DFT results

formula, space group, method, remark, TO phonon frequency at Γ [cm^-1], measured
NaCl-type lithium bromide, -, revPBE+D3, -, 206, zone-centre TO phonon = 170.9 cm⁻¹ (300 K)
zinc-blende GaAs, F-43m, SCAN, -, 267, "zone-centre TO phonon = 270 cm⁻¹ (zincblende, k = 0)"
orthorhombic terbium manganite, -, r2SCAN+D3, the highest polar mode's, 593, -
monoclinic gallium telluride, -, r2SCAN0, the highest polar mode's, 284, -
bismuthinite (bismuth(III) sulfide), #62, B3LYP, the highest polar mode's, 307, -
rock-salt SnTe, Fm-3m, LAK, "negative for an imaginary frequency, so the structure is unstable in this method", -104, "zone-centre TO phonon = 3.2 meV (rock salt, 4 K)"
B1 cadmium oxide, -, LAK, -, 245, zone-centre TO phonon = 32.5 meV
manganese titanate-I, -, r2SCAN, the highest polar mode's, 667, -